Simulation summary

At the PET-MAD-S 1.6 (machine-learned potential) level, ScZr3Si4 in Imm2 shows a formation energy of -1.0 eV per atom.
According to DFT (LDA), a 2D form of BiSbSe2Te in R3m (1-layer) (remark: doubtful: it includes the strain energy of another functional's geometry) has a formation energy of -0.2 eV per atom.
At the optB88-vdW level, ordered Ba0.5Sr0.5Zr0.5Ti0.5O3 in Pmmm (remark: doubtful: it includes the strain energy of another functional's geometry) shows a formation energy of -3.6 eV per atom.
According to DFT-PBEsol, CsNbWO6 in Imma has a formation energy of -2.5 eV per atom.
According to SevenNet-l3i5 (machine-learned potential), SbI3ClF7 in P1 (remark: doubtful: it includes the strain energy of another functional's geometry) has a formation energy of -1.5 eV per atom.
At the DFT-PBEsol level, orthorhombic ZnGeN2 (remark: doubtful: it includes the strain energy of another functional's geometry) shows a formation energy of -0.3 eV per atom.
At the DFT (LDA) level, Sc3BiO4Se2 in Amm2 (remark: doubtful: it includes the strain energy of another functional's geometry) shows a formation energy of -2.6 eV per atom.
At the DFT-PBE level, TiMoC in P3m1 (remark: doubtful: it includes the strain energy of another functional's geometry) shows a formation energy of -0.5 eV per atom.